Calculated properties

Aurivillius-phase SrBi2Ta2O9 (space group Cmc21), Li on Bi's site; r²SCAN; nearest-neighbour Li–O distance, charge state +3: 1.93 Å; Li dopant offset from the lattice site at q = +3: 1.41 Å; nearest-neighbour Li–O distance, charge state +2: 1.92 Å; Li dopant offset from the lattice site at q = +2: 1.50 Å; nearest-neighbour Li–O distance, charge state -2: 2.00 Å; Li dopant offset from the lattice site at q = -2: 0.76 Å
tetragonal zirconium silicate (space group I41/amd, #141), substitutional lithium on the zirconium site (LiZr); DD-RSH-CAM; nearest-neighbour Li–O distance, charge state +3: 1.75 Å; Li dopant offset from the lattice site at q = +3: 0.75 Å; nearest-neighbour Li–O distance, charge state +2: 1.79 Å; Li dopant offset from the lattice site at q = +2: 0.71 Å; nearest-neighbour Li–O distance, charge state +1: 1.81 Å; Li dopant offset from the lattice site at q = +1: 0.79 Å